According to optB86b-vdW, a 2D sheet of CuSnO2 (P4mm) (thickness of 2 layers) (remark: doubtful: the k-mesh, or the interpolation on it, may be too coarse) has a density of states N(E) averaged over approximately E_F ± 0.2 eV of 0.337 states/eV per atom.

At the GW (G₀W₀@PBEsol) level, Na2Li2Se3S (P3m1) shows a theoretical E_g of 1.40 eV.

At the MACE-MPA-0 (machine-learned potential) level, In2Ga2Al2SbAs5 (C2) shows an arithmetic mean of the Voigt and Reuss shear moduli of 26.59 GPa, a Young's modulus (Voigt–Reuss–Hill average) of 69.21 GPa, a Γ-point frequency of the computational cell's topmost phonon branch of 320.4 cm^-1, an energy relative to the composition-weighted average of InGaAlSb3 and InGaAlAs3 in their Imm2 forms of 14.37 meV atom⁻¹, a polycrystalline Poisson's ratio ν (Hill average) of 0.302 and a Vickers hardness (empirical model) of 4.015 GPa.

According to HSE06@PBE, Se substituting for S in tetragonal ZrOS (P4/nmm) (1 in 8) has a theoretical largest eigenvalue gap in the neighborhood of the Fermi level of 1.849 eV and a theoretical E_LUMO − E_HOMO of 1.849 eV.